First-principles data

crystal & case & method & remark & result \\
\hline
hydroxylated monoclinic ZrO$_{2}$($\bar{1}$11) with 4.5 bridging OH nm⁻² & inhibitor layer of ethanol (bound by EtOH + OH* → C2H5O* + H2O), supercell area of 1.33 nm² & HSE06-D3(BJ)//r2SCAN+rVV10 & r2SCAN+rVV10 missed its lab check on layers' densities and losses & stepwise reaction energy per added molecule for a coverage increase from 0 to 0.8 molecules/nm² -0.24 eV; stepwise reaction energy per added molecule for a coverage increase from 0.8 to 1.5 molecules/nm² -0.26 eV; stepwise reaction energy per added molecule for a coverage increase from 1.5 to 2.3 molecules/nm² -0.27 eV; stepwise reaction energy per added molecule for a coverage increase from 2.3 to 3 molecules/nm² -0.27 eV; stepwise reaction energy per added molecule for a coverage increase from 3 to 3.8 molecules/nm² -0.25 eV; stepwise reaction energy per added molecule for a coverage increase from 3.8 to 4.5 molecules/nm² -0.20 eV \\
β-MoNi$_{4}$ & crystal structure from r2SCAN & LAK & - & average carrier speed at the Fermi level 2.39 ×10⁵ m/s \\
rearranged form of amorphous Al2O3 with OH, after replacing 3.6 OH per nm² by Br & reaction OH(surface) + 1/2 Br2(g) → Br(surface) + 1/2 O2(g) + 1/2 H2(g), 1.11 nm² cell & HSE06//r2SCAN+rVV10 & not checked against measurements; a rebuilt layer, which a real surface needn't reach; one patch of a glass that a learned potential made & mean energy of reaction for building up this coverage from zero 1.86 eV \\
bare monoclinic HfO2(-111) & reaction Hf* + 2 Al(C2H5)3(g) → [2 Al in Hf's place, with 2 C2H5 adsorbed]* + Hf(C2H5)4(g) at a top Hf atom (originally bonded to 6 O), 1.31 nm² cell & ωB97M-V//r2SCAN+rVV10 & not checked against measurements; a state may be metastable & conversion-step reaction energy (negative = exothermic) -0.74 eV \\